Task: estimate the r²SCAN result for Sc2Sn2O7 (C2/m).
Answer: volumetric mass density 4.61 g cm⁻³, energy above the convex hull of competing phases 174 meV per atom and cohesion energy 5.73 eV/atom

Task: estimate the r²SCAN result for Dy3NiSn3 (C2/m, #12).
Answer: volumetric mass density 8.81 g cm⁻³, energy above the convex hull of competing phases 17 meV per atom and DOS at the Fermi level 0.50 per eV per atom